[PET-OMAD-S (machine-learned potential)] AuCu2 in P-3m1, #164: formation energy = 0.0 eV per atom
[SevenNet-0 (machine-learned potential)] MgAu4Sn in F-43m, #216: formation energy = -0.2 eV per atom
[DFT-PBEsol] Al7N2P3As2 in Cm, #8: volume = 17 Å³ per atom
[DFT-r2SCAN] ZrCrN2 in P4/mmm, #123: formation energy = -1.3 eV per atom